amorphous InGaZnO4 of low density (4.75 g/cm³), O atom (neighbours Ga at 1.82 Å (which has 4 O), In at 2.10 Å (5 O), In at 2.13 Å (6 O)), defect-free, quenched sample 2, 1 eV broadening, energy scale calibrated to ZnO's measured peak
functional: r2SCAN with a full core hole
remark: such values missed their lab check; a learned potential made the glass
O K-edge absorption onset at a cross section of 0.25 Mb: 531.91 eV
O K-edge XAS intensity-weighted average energy (IWAE, 528–548 eV): 538.67 eV
O K-edge NEXAFS peak position (1st of 3): 535.7 eV
energy of the 2nd of 3 maxima in the oxygen K-edge X-ray absorption spectrum: 538.0 eV
energy of the 3rd of 3 peaks in the O K-edge XAS spectrum: 546.0 eV